First-principles data

| formula | system | functional | remark | result |
|---|---|---|---|---|
| gaseous Co(SiH3)(CO)⁻ | doublet, anion of: carbonyl(silyl)cobalt | ωB97X-D3(BJ) | - | interatomic distance d(Co-Si) 2.406 Å; interatomic distance d(Co-C) 1.705 Å; C-Co-Si bond angle 179 degrees |
| gas-phase silylation CoCp(CO)2 + SiH4 → Co(SiH3)(CO)2 + CpH | - | ωB97X-D3(BJ) | a ground state's spin is unsure | new Co–Si bond length in the first product 2.38 Å; Co-Si Mayer BO (bond formed, product 1) 0.85; Hirshfeld charge of Co in the first product 0.11 e |
| the gas-phase silylation CoCl2 + SiH4 → Co(SiH3)Cl + HCl | - | ωB97X-D3(BJ) | - | new Co–Si bond length in the first product 2.40 Å; Co-Si Mayer BO (bond formed, product 1) 0.96; Hirshfeld charge of Co in the first product 0.44 e; interatomic distance R(H-Cl) of the newly created bond in the second product 1.28 Å; Mayer bond index for the H-Cl bond formed in the second product 0.99 |
| gas-phase conversion of Co(CH2CHCH2)(CO)3 to Co(SiHCl2)(CO)3 via silylation by SiH2Cl2 with release of CH3CHCH2 | - | ωB97X-D3(BJ) | - | new Co–Si bond length in the first product 2.16 Å; Co-Si Mayer BO (bond formed, product 1) 0.91; Hirshfeld charge of Co in the first product -0.11 e; interatomic distance R(H-C) of the newly created bond in the second product 1.10 Å; Mayer bond index for the H-C bond formed in the second product 0.96 |
| gaseous Co(SiCl3) | name: (trichlorosilyl)cobalt | ωB97X-D3(BJ) | - | interatomic distance d(Co-Si) 2.276 Å |
| gaseous Co(SiH3)(CO)3⁺ | doublet, cation of: tricarbonyl(silyl)cobalt | ωB97X-D3(BJ) | - | interatomic distance d(Co-Si) 2.392 Å; shortest Co–C bond length (central atom to ligand) 1.852 Å; largest Co–C separation between centre and ligand 1.942 Å; min ∠C-Co-C 99 degrees; θ_max(C–Co–C) 161 degrees; narrowest C–Co–Si angle 80 degrees |
| gaseous Co(SiCl3)⁺ | quartet, rearranged, cation of: (trichlorosilyl)cobalt | ωB97X-D3(BJ) | a ground state's spin is unsure | interatomic distance d(Co-Si) 2.296 Å |